First-principles data

With HSE, we obtain for Al2Co2NiRu (space group P3m1) (at 2.5 GPa) a net moment of 0.51 μB per atom.